Computed values

rev-vdW-DF2//r2SCAN+rVV10 run on a-Si2N2O surface with 1.7 NH2 nm⁻², 3.4 OH nm⁻² and 3.4 NH nm⁻², reaction O-H* + MoO2Cl2 → O-MoO2Cl* + HCl at a full inhibitor layer of (dimethylamino)trimethylsilane (bound by SiMe3(NMe2) + H* → SiC3H9* + C2H7N; 2.5 per nm²), 1.18 nm² supercell (remark: not checked against measurements; its edge-sharing tetrahedra may be unusually reactive; one patch of a glass that a learned potential made; the slab has a lower form) finished: ΔE‡ relative to the separated reactants = 1.12 eV, surface reaction barrier starting from the adsorbed state = 1.50 eV, E(adsorbed products) − E(separated reactants) = 1.03 eV, reaction energy from the separated reactants to the separated products = 0.63 eV
ωB97M-V//r2SCAN+rVV10 run on non-crystalline Al2O3 with 7.2 surface OH groups per square nanometer, reaction O-H* + HfCl4 → O-HfCl3* + HCl at a full inhibitor layer of ethanol (bound by EtOH + OH* → C2H5O* + H2O; 5.4 per nm²), 1.11 nm² supercell (remark: not checked against measurements; one patch of a glass that a learned potential made; the slab has a lower form) finished: ΔE‡ relative to the separated reactants = -0.23 eV, surface reaction barrier starting from the adsorbed state = 0.95 eV, change in transition-state energy due to the inhibitor (inhibited − uninhibited, most favorable site on each) = 1.69 eV, E(adsorbed products) − E(separated reactants) = -0.28 eV, reaction energy from the separated reactants to the separated products = -0.25 eV
r2SCAN+rVV10 run on clean Mo(110), reaction C5H14NSi* + H2O → SiMe3(NMe2) + OH* at a full inhibitor layer of (dimethylamino)trimethylsilane (bound by SiMe3(NMe2) → SiC5H14N* + ½ H2; 2.0 per nm²), 1.54 nm² supercell (remark: this method missed its lab check on layers' densities and losses) finished: ΔE‡ relative to the separated reactants = 0.18 eV, E(adsorbed products) − E(separated reactants) = -0.75 eV, reaction energy from the separated reactants to the separated products = 0.45 eV, ΔE_rxn (separated reactants → separated products, surface annealed) = -0.12 eV, desorption energy of the gaseous by-product = 1.20 eV
r2SCAN+rVV10 run on Si(100)-(2×1), with one H on each dimer atom, reaction Si-H* + Mo(C6H6)2 → Si-Mo(C6H6)(C6H6·H)*, 1.18 nm² cell (remark: this method missed its lab check on barriers; a lower path may exist; a structure isn't fully relaxed) finished: ΔE‡ relative to the separated reactants = 1.57 eV
optB88-vdW//r2SCAN+rVV10 run on non-crystalline SiO2 with 4.1 surface OH groups per square nanometer, reaction [C5H9O2]* + HfCl4 → Cl* + [C5H9O2]HfCl3 at a full inhibitor layer of pivalic acid (bound by tBuCOOH + OH* → C5H9O2* + H2O; 2.8 per nm²), less one molecule per cell,, 1.45 nm² supercell (remark: not checked against measurements; one patch of a glass that a learned potential made; the slab has a lower form) finished: ΔE‡ relative to the separated reactants = 0.35 eV, surface reaction barrier starting from the adsorbed state = 1.59 eV, E(adsorbed products) − E(separated reactants) = -0.41 eV, reaction energy from the separated reactants to the separated products = 0.35 eV
ωB97M-V//r2SCAN+rVV10 run on hydroxylated monoclinic ZrO2(-111) with 4.5 bridging OH nm⁻², reaction O-H* + Ru(tmm)(CO)3 → O-Ru(CO)3(tmm·H)* (Ru(tmm)(CO)3 = tricarbonyl(trimethylenemethane)ruthenium) at a full inhibitor layer of trimethoxy(propyl)silane (bound by Si(nPr)(OMe)3 + H* → SiC5H13O2* + CH4O; 2.3 per nm²), less one molecule per cell,, 1.33 nm² supercell (remark: not checked against measurements; from a constrained structure, not a true saddle; the true top may be higher) finished: ΔE‡ relative to the separated reactants = 0.23 eV, surface reaction barrier starting from the adsorbed state = 1.43 eV, change in transition-state energy due to the inhibitor (inhibited − uninhibited, most favorable site on each) = -0.22 eV
RPBE//r2SCAN+rVV10 run on clean Si(001)-2×1, reaction PH3(g) → PH2* + H* (dissociative adsorption; PH2 goes to the Si atom and H to the C atom) at the two atoms of one dimer (bare Si and bare C), 2.36 nm² cell (remark: r2SCAN+rVV10 missed its lab check on barriers) finished: ΔETS with reactants at infinite separation as reference = 0.25 eV, Ea,rev = 2.16 eV
rev-vdW-DF2 on r2SCAN+rVV10 geometries run on amorphous Zr2Al2O7, reaction Al-O + NH3 → Al-NH2 + H-O of one molecule with one Al-O bond, at one 1.96 Å bond picked as typical, with the attacked Al bonded to 5 O, and the leaving O to 1 Al and 2 Zr at angles of 102° and 139° to the bond (remark: barely checked against measurements; a learned potential made the glass; other bonds change too; probably about 0.2 eV too low, to judge by coupled cluster on molecules; the search is unsure in glasses with a metal; the attacked bond doesn't fully break) finished: energy of the activated complex relative to the free gas and the bare glass = 2.61 eV, activation energy relative to the molecule's lowest-energy state next to the bond = 1.29 eV